With r²SCAN, we obtain for a neutral vacant Ag site in Cs12LiAg5BiTa5Te24 (F222) (under silver-rich conditions) an E_form of 1.35 eV. With r²SCAN, we obtain for a neutral vacant O site in SrPb2Ir3O11 (Pn-3) (under oxygen-rich conditions) an E_form of -0.24 eV. With r²SCAN, we obtain for a neutral Ag vacancy in Na2AgTiCl6 (P-31c) (Ag-rich) an E_form of -0.07 eV. Calculations on a neutral S vacancy in NaBa3CaSiS4 (I-4) (S-rich) with r²SCAN yield an E_form of 4.88 eV. With r²SCAN, we obtain for a neutral Zn vacancy in ZnAl4As4Te (I-4) (Zn-rich) an E_form of 3.50 eV. With r²SCAN, we obtain for a neutral vacant N site in Ti4C3N (R-3m) (under nitrogen-rich conditions) an E_form of 2.73 eV. With r²SCAN, we obtain for a neutral vacant O site in quadruple perovskite CaCu3Ti4O12 (under oxygen-rich conditions) an E_form of 3.69 eV. With r²SCAN, we obtain for a neutral vacant O site in CaCu5V2O12 (Pn-3) (under oxygen-rich conditions) an E_form of 0.93 eV. With r²SCAN, we obtain for a neutral vacant N site in Ba2GeN2 (P42/mbc) (under nitrogen-rich conditions) an E_form of 1.18 eV. With r²SCAN, we obtain for a neutral O vacancy in Gd2Hf2O7 (Fd-3m) (O-rich) an E_form of 5.91 eV. With r²SCAN, we obtain for a neutral vacant O site in CuMgWMoO8 (P-1) (under oxygen-rich conditions) an E_form of 2.15 eV.